Simulation summary

Crystal & Space group & Functional & Remark & net magnetization [Bohr magnetons per atom] \\
\hline
Tb11Ni4In9 & #65 & r²SCAN & 4f moments left out & 0.0 \\